AgKSe2 in P4/mbm, #127, element: Ag by r2SCAN+rVV10, harmonic → root-mean-square displacement of Ag along one axis at 298 K by r2SCAN 0.131 Å